Calculated properties

* GaAlP2 (Cm), Cm order with 44% unlike pairs: r²SCAN a-axis length 14.33 angstrom, b 3.852 angstrom, lattice parameter c 9.204 angstrom, calculated density 3.233 g/cm^3, mean nearest-neighbor separation 2.362 angstrom, conventional unit-cell parameter β 105.8 °